Calculated properties

Task: estimate the GGA-PBEsol result for MnV2S4 (space group P-1) (remark: not the ground state).
Answer: net moment 0.00 μB per atom